Calculations on trigonal TaWSSe3 in No. 164 (at p = 8 GPa) with DFT (LDA) yield an electronic DOS in a window of about ±0.4 eV centered on the Fermi energy of 0.376 states/eV per atom.

With DFT (r2SCAN), we obtain for orthorhombic CrRhNi2 intermetallic in No. 22 (remark: doubtful) an electronic DOS in a window of about ±0.4 eV centered on the Fermi energy of 1.149 states/eV per atom and a highest spin magnetic moment among all atomic sites of 2.717 μ_B.

With rev-vdW-DF2, we obtain for rhombohedral Ge3Bi2S6 in No. 160 (at p = 0.5 GPa) an electronic DOS in a window of about ±0.4 eV centered on the Fermi energy of 0.226 states/eV per atom.

Calculations on Hf3TiRh4As4 in Pm with optB88-vdW (remark: doubtful: the average over energy may be far from the value at the Fermi level itself, and can even change the other way) yield an electronic DOS in a window of about ±0.4 eV centered on the Fermi energy of 0.327 states/eV per atom.